DFT results

TeSe$_{2}$ (Ama2, no. 40)
functional: GLLB-SC
computed difference between the direct and fundamental band gaps (GLLB-SC): 0.28 eV